DFT results

* Zr3Co8Cu (R3m): DFT (r2SCAN) E_f -0.2 eV/atom